Simulation summary

HSE06 on r2SCAN+rVV10 geometries predicts that wurtzite AlN with La on 16.7% of the cation sites ((0001) film at +3% biaxial strain, one quasi-random Al40La8N48 cell, lowest unconstrained path found for polarization reversal in 48 formula units) has a calculated electronic band gap (at the transition state) of 3.17 eV.
ωB97M-V without VV10//ωB97X-D3(BJ) predicts that gaseous InCl2(NSi2H6) (name: dichloro(disilylamido)indium) has a molecular dipole moment of 1.34 D.
r2SCAN ΔSCF on r2SCAN+rVV10 geometries predicts that a C atom (in C6H18HfN3; bonded to 3 H and N; one of 6 alike) of the adsorbed product of the step Hf(NMe2)4 → Hf(NMe2)3* + NMe2* on bare W(110) (coverage 0.88 per nm²) (remark: not checked against measurements; the product may have lower forms) has a C 1s CLS (reference: C bonded to 3 H and N in gaseous Hf(NMe2)4, adsorbate-free surface WF added) of -0.55 eV, an initial-state term of the carbon 1s core-level shift (CLS) after adding the adsorbate-free surface's work function, taking carbon bonded to 3 H and N in an isolated Hf[N(CH₃)₂]₄ molecule as zero of 1.93 eV and a final-state (screening) part of the C 1s shift (relative to C bonded to 3 H and N in gaseous Hf(NMe2)4, after adding the adsorbate-free surface's work function) of -2.48 eV.
ωB97X-D3(BJ) gives the gas-phase oxidative-addition TS for Ir(CH$_2$CHCH$_2$)(CO)$_2$ + H$_2$ → IrH$_2$(CH$_2$CHCH$_2$)(CO)$_2$ (singlet channel, step 1 out of 2) a d(H–H) of the breaking bond of 0.77 Å, a H–H Mayer bond order (breaking bond) of 0.89, a r(Ir–H) for the bond made in the reaction of 2.34 Å and an iridium-hydrogen bond order from Mayer analysis for the bond that the reaction forms of 0.09.
LDA predicts that polar orthorhombic (Pca21) ZrO$_2$ with Mn on 6.25% of the cation sites and compensating vacancies on 3.12% of the O sites (unstressed, one Zr$_{30}$Mn$_2$O$_{62}$ special quasi-random structure, single-domain, long axis labelled 1, positive 3 along the polarization relative to the fluorite parent phase) (remark: not checked against measurements) has an elastic tensor component C$_{11}$ of 357 GPa, an elastic tensor component C$_{22}$ of 360 GPa, an elastic tensor component C$_{33}$ of 362 GPa, an elastic tensor component C$_{23}$ of 129 GPa, an elastic tensor component C$_{13}$ of 121 GPa and an elastic tensor component C$_{12}$ of 149 GPa.
harmonic transition-state theory on rev-vdW-DF2 gives NbF* + H* → Nb* + HF* on an Si-terminated NbSi$_2$(10$\bar{1}$2) slab (remark: this method missed its lab check on barriers; only an estimate, as no saddle converged) a log10 k$_{fwd}$ (s⁻¹ per site, unit coverages) at 200 °C of -11.7, a log10 k$_{fwd}$ (s⁻¹ per site, unit coverages) at 300 °C of -7.0 and a log10 k$_{fwd}$ (s⁻¹ per site, unit coverages) at 400 °C of -3.8.
PBEsol predicts that polar orthorhombic (Pca21) Hf$_{0.5}$Zr$_{0.5}$O$_2$ with Ca on 3.12% of the cation sites and compensating vacancies on 1.56% of the O sites (biaxially strained (0%) (111) film, single Zr$_{16}$Hf$_{15}$CaO$_{63}$ SQS, coherent polarization reversal by exchange of the polar and nonpolar spacer layers) (remark: not checked against measurements) has a polarization switching barrier of 53.1 meV per formula unit, an energy of the switched state referenced to the as-built state, dopants staying on the same sites of 17.7 meV per formula unit and a P$_s$ along c (ΔP/2) of 50.0 μC/cm2.
r2SCAN gives Se on Si's site next to interstitial H in diamond cubic Si [Fd-3m] (charge 0, C3v symmetry, local vibrational mode: the highest of 2, mainly a stretch of Si-H) a fraction of the mode's kinetic energy localized on the defect's H atom of 0.97, a fractional contribution to the mode kinetic energy from a Si neighbour 1.52 Å away from the H of the defect of 0.03 and an angle of the mode eigenvector to a ⟨111⟩ axis at the defect's hydrogen atom of 0 deg.
HSE06 ΔSCF gives an In atom (bonded to 3 O at 2.17 to 2.35 Å and 2 P at 2.54 to 2.55 Å; 0.6 Å into the InP from the interface) in a stack of overlayer of HfO$_2$ on (001)-oriented InP terminated by indium atoms (remark: atoms' shifts narrowly missed their lab check; one small model of the interface) an In 3d BE shift (reference: mean peak position inside the InP) of -0.01 eV.
rev-vdW-DF2 predicts that SiH$_3$N(CH$_3$)$_2$ adspecies on the Si termination of Mo$_3$Si(110) has a maximum Si-H bond length within the adsorbate of 1.71 Å.
LC-ωPBE-D3(BJ)/SMD//B3LYP-D4 predicts that HF attack on a Si(OSiH$_3$)F$_2$-OSiH$_3$ cluster representing SiO$_2$ with Si–O bond rupture in aqueous medium (1 M etchant, 3 more waters treated explicitly, associative channel) (remark: this method missed its lab check; the change with temperature is unreliable) has a log10 of the per-bond transition state theory rate in s⁻¹ at 80 °C in 1 M etchant of 4.2.
HSE06 predicts that a Hf substitutional on In (Hf$_{In}$) in hexagonal indium nitride (remark: a further charge may be stable; this method missed its lab check) has a most positive thermodynamically stable charge state of 1 e and a minimum stable charge q$_{min}$ of 0.00 e.
r2SCAN+rVV10 gives polar orthorhombic (Pca21) ZrO2 with Fe on 6.25% of the cation sites and compensating vacancies on 1.56% of the O sites (stress-free, one quasi-random Zr30Fe2O63 cell, uniform polarization reversal through the tetragonal structure) an average anion displacement relative to the cations of 0.511 Å and an average effective charge carried by an anion during switching of -1.98 e.
HSE06 on r2SCAN geometries predicts that a Zn atom (bonded to 4 O; 3.30 Å from the defect) at an O vacancy holding one H (charge -1; as H on metal; the missing O was bonded to 2 Ga and 1 Zn; nearest metals Ga at 1.7 Å, Ga at 1.8 Å, Zn at 3.1 Å, Zn at 3.3 Å and In at 3.4 Å) in amorphous InGaZnO$_4$ with a low mass density of 5.24 g cm⁻³ (remark: such values missed their lab check; a learned potential made the glass; metals trap two of the electrons, and in HSE06 such forms are almost never as stable as charge +1) has a ⁶⁷Zn quadrupole coupling constant (C_Q) of 24.4 MHz.
dielectric-dependent r2SCAN hybrid on r2SCAN geometries predicts that the Frank partial of interstitial type in GaP [F-43m] (Burgers vector 1/3⟨111⟩, line along ⟨110⟩, fault plane (111), lowest core structure found, dipole array with cores 19 Å apart) (remark: the same calculation in HSE06 missed its lab check; the cell has little or no gap, so it may not be converged; bands overlap or are partly filled) has a topmost filled level over both cores, measured from the top of the bulk valence band, at a bulk gap of 2.35 eV of 0.90 eV and a LUMO energy above the bulk valence-band edge, both cores considered, with a bulk bandgap of 2.35 eV of 1.20 eV.
r2SCAN predicts that HfO$_2$ in the polar orthorhombic Pca2_1 structure with Y replacing 6.25% and Si replacing 3.12% of the cations, charge-balanced by vacancies on 1.56% of the O sites (no applied stress, one SQS realization with cell contents Hf$_{29}$Y$_2$SiO$_{63}$) (remark: not checked against measurements) has an a-axis lattice parameter of 5.256 Å, a b-axis length of 5.049 Å and a cell parameter c of 5.081 Å.